Computed values

r²SCAN run on Fe2Co5Ni5 (space group C2/m) finished: electronic DOS in a window of about ±0.4 eV centered on the Fermi energy = 0.807 states/eV per atom, spin polarisation of the electronic states near the Fermi level = -67.04 %, maximum local spin moment = 2.991 Bohr magnetons